First-principles data

Task: estimate the AMSET without the carriers' screening of phonons (r2SCAN's bands fitted to HSE06's, with spin-orbit coupling) result for chalcopyrite LiInTe₂ [I-42d, #122].
Answer: mobility of electrons at 600 K by AMSET 35 cm²/(V s), Seebeck coefficient with 10¹⁹ electrons per cm³ at 600 K by AMSET -266 μV/K, mobility of electrons at 600 K by AMSET along the second-best axis 38 cm²/(V s), rate at which polar phonons scatter electrons in the pure crystal at 600 K 122.1 per ps, share of polar phonons in the pure crystal's scattering of electrons at 600 K 94 % and conductivity with 10¹⁹ electrons per cm³ at 600 K by AMSET 43 S/cm